{"formula": "Nb2V2C3", "sg": "C2/m", "xc": "DFT-PBEsol", "remark": "without LO-TO splitting", "highest Γ-point phonon frequency [cm^-1]": 721}
{"formula": "tetragonal GaPtV", "sg": "I4mm", "case": "neutral Pt vacancy defect, 27-atom cell, from the pure elements", "xc": "r²SCAN+SOC", "defect formation enthalpy ΔH_f [eV]": 1.92}
{"formula": "trigonal Sn2CuAu", "sg": "P-3m1", "case": "(10-10) slab, 11.0 Å film", "xc": "r²SCAN+SOC", "average DOS within approximately ±0.2 eV of the Fermi level [states/eV per atom]": 0.433}
{"formula": "tetragonal Al3AgBa", "sg": "I4mm", "case": "neutral Ba vacancy defect, 25-atom cell, from the pure elements", "xc": "DFT-r2SCAN", "defect formation enthalpy ΔH_f [eV]": 3.41}
{"formula": "Mn2Rh6B", "sg": "Fm-3m", "case": "(111) surface, 17.9 Å film", "xc": "DFT-PBEsol", "E_vac − E_F [eV]": 5.06}
{"formula": "Au2Cu", "sg": "P-62m", "case": "neutral N interstitial, 27-atom cell, Au-rich", "xc": "DFT-r2SCAN", "defect formation enthalpy ΔH_f [eV]": 2.93}
{"formula": "Sn2S3", "case": "S-site Cl (2-fold site) in a sheet, 1 in 18", "xc": "DFT-r2SCAN", "lattice constant a [Å]": 3.705, "cell parameter along the b axis [Å]": 10.70, "separation of the outermost nuclei along the surface normal [Å]": 3.959, "average distance from the dopant site to its 2 nearest neighbors [Å]": 2.725, "relative variation of the area per atom [%]": 0.224}
{"formula": "tetragonal GaFeLa2C", "sg": "P4/mmm", "xc": "DFT-HSE06", "remark": "doubtful", "G_H [GPa]": 41.03, "aggregate Young's modulus Y (VRH) [GPa]": 103.8, "C11 [GPa]": 145.8, "C12 [GPa]": 31.81, "C13 [GPa]": 37.47, "C33 [GPa]": 160.3}
{"formula": "cubic Co8N", "sg": "Fm-3m", "case": "N-site C, 1 in 4", "xc": "DFT-PBEsol", "average DOS within approximately ±0.4 eV of the Fermi level [states/eV per atom]": 1.059, "spin polarization around the Fermi energy [%]": -51.51, "total spin magnetic moment of the cell [Bohr magnetons]": 43.37, "maximum spin magnetic moment on a single atom [Bohr magnetons]": 1.897}
{"formula": "CaCu3Si4O12", "sg": "Im-3", "xc": "DFT-r2SCAN", "maximum spin magnetic moment on a single atom [Bohr magnetons]": 0.690, "Hill-averaged Poisson ratio": 0.225, "isotropic aggregate V_P [km s⁻¹]": 9.929, "transverse sound velocity v_t of the polycrystalline aggregate [km s⁻¹]": 5.913, "Debye temperature derived from elastic moduli [K]": 960.8}
{"formula": "Au2Zn2Al", "sg": "P2/c", "case": "Si substituting for Al, 1 in 6", "xc": "DFT-PBEsol", "substitution energy E_sub [eV]": 0.91}
{"formula": "PdNi2B", "sg": "Cmcm", "case": "(001) surface, 13.3 Å film", "xc": "optB88-vdW", "average DOS within approximately ±0.2 eV of the Fermi level [states/eV per atom]": 0.621}